Simulation summary

ZrCoC(10-10) surface (P-62m, no. 189), film thickness 5.1 Å by HSE06 => calculated bandgap energy 0.00 eV
ZrSnTe4 (Cmc21, no. 36), atomically thin sheet, number of layers: 1 by r2SCAN+rVV10 => calculated bandgap energy 0.90 eV
Zr2TiCu(110) surface (P4/mmm, no. 123), film thickness 8.7 Å by HSE06 => calculated bandgap energy 0.00 eV
CsClF6 (R-3, no. 148) by evGW0@PBEsol => calculated bandgap energy 7.16 eV
V2CoOs (P4/mmm) by OFR2 => calculated bandgap energy 0.00 eV
FrZnI3 (Cmc21, no. 36) by r²SCAN => calculated bandgap energy 3.61 eV
Sc3NiAl3Si2, (10-10)-oriented film, ca. 11 Å thick, in the ordered crystal's own setting by LDA => calculated bandgap energy 0.00 eV
Ag2InSe2S (Cc), (010) surface, 12.5 Å film by r²SCAN => calculated bandgap energy 0.00 eV